Simulation summary

We ran PBEsol+SOC on AlMgZr2 (Cmmm) and found that its electronic DOS in a window of about ±0.2 eV centered on the Fermi energy is 0.812 states/eV per atom.